* a-InGaZnO4 cooled at a rate of 270 × 10¹² K/s, O atom (bonded to 3 In; 3.24 Å from the defect) at an O vacancy (charge 0; the missing O was bonded to 1 In, 1 Ga and 2 Zn; nearest metals Ga at 1.7 Å, In at 1.8 Å, Zn at 2.5 Å, Zn at 2.6 Å and Ga at 3.4 Å): r2SCAN (remark: such values missed their lab check; a learned potential made the glass) quadrupole coupling C_Q of ¹⁷O 3.23 MHz, field-gradient asymmetry η 0.69